DFT results

Crystal  Symmetry  Case  Method  Remark  Ionisation energy [eV]
(001) stannite CdCu2SiTe4 surface  -  outermost layer a half layer of Cu, subsurface 2 Te, from the bulk band edges  HSE06  -  4.93
(100) KAuI4O12 surface  #5  outermost layer a half layer of O, subsurface a half layer of O and I, from the bulk band edges  HSE06  -  8.90
Ba2SeS  R-3m  (10-17) surface, ending in half a plane of S over Ba, from the bulk band edges  r²SCAN+rVV10  -  4.79
Tm(SeO3)Cl  Pnma  (101) surface, ending in O (out of SeO) over Se (out of SeO) and Cl, from the bulk band edges  HSE06  4f levels left out  8.66
Ca2Bi  I4/mmm  (101) surface, ending in Ca over Bi, from the bulk band edges  r²SCAN+rVV10  -  2.57
(10-14) SnZnF6 surface  #148  outermost layer a half layer of F, subsurface a half layer of F and ZnSnF2, from the bulk band edges  r²SCAN  -  10.65
(010) V2CaO6 surface  #12  outermost layer V2CaO6, subsurface V2CaO6, from the bulk band edges  HSE06  -  8.40
(010) AlZnON surface  #29  outermost layer ZnO, subsurface AlN, from the bulk band edges  HSE06  -  6.40
(11-1) Y2O4 surface  #12  outermost layer O, subsurface O and Y, from the bulk band edges  HSE06  -  6.67
(100) Ti3ZrPb4O12 surface  #107  outermost layer ZrTi3O8, subsurface Pb4O4, from the bulk band edges  r²SCAN  -  5.61
(001) BeNa2GeO4 surface  #14  outermost layer O, subsurface Be, from the bulk band edges  r²SCAN  -  6.39
(110) ZnBaF4 surface  #36  outermost layer F, subsurface Ba, from the bulk band edges  r²SCAN  -  6.37